crystal	theory	remark	nearest-neighbour distance to Ge at the preferred adsorption site [angstrom]	adatom z coordinate at its ground-state site, with the clean surface's topmost atom at z = 0 [angstrom]	q$_{Bader}$ at the most stable adsorption site [e]	abs(μ$_{spin}$) on the adatom (Hirshfeld, lowest site) [μB]
a single In adatom on Ge(100)-(2×1), with one H on each dimer atom	r2SCAN+rVV10	may depend on the cell and k-mesh	3.04	-0.51	0.56	0.00